Calculations on In4AlN4Sb in No. 160 with r²SCAN yield a calculated E_g of 0.00 eV.
Calculations on Fe2Zn3 in P-3m1 with HSE yield an electronic density of states near the Fermi level (within about 0.2 eV) of 0.382 states/eV per atom, a spin polarization near the Fermi level of -18.91 % and a maximum spin magnetic moment on a single atom of 2.982 Bohr magnetons.
With GGA-PBEsol, we obtain for Ir7Zn in No. 225 an average volume per atom of 14.0 Å^3/atom.
Calculations on ordered In0.25Ga0.25Al0.5Sb0.5As0.5 in No. 8 with PET-OMat-S (machine-learned potential) yield an average volume per atom of 28.3 Å^3/atom.
With r²SCAN, we obtain for CdN6 in No. 5 (at 15 GPa) (remark: doubtful: two programs disagree under PBEsol) a shortest Cd–X distance (X in the first shell) of 2.173 Å and a distance from cadmium to the furthest atom in its first coordination sphere of 2.598 Å.
Calculations on ZnPb3S2Se2 in No. 25 with HISS yield an average volume per atom of 26.2 Å^3/atom.
Calculations on ordered HgSe0.75Te0.25 in No. 8 (on the lattice of Cd4Se3Te) with GGA-PBEsol yield a lowest Γ-point phonon frequency excluding acoustic modes (imaginary reported as negative) of 12.75 cm^-1.
With r²SCAN, we obtain for Zr2InB2 in No. 65 an electronic density of states near the Fermi level (within about 0.2 eV) of 0.323 states/eV per atom, an orientationally averaged unscreened plasma frequency of 4.222 eV and a bulk resistivity × MFP, directional mean of 16.75 10⁻¹⁶ Ω m².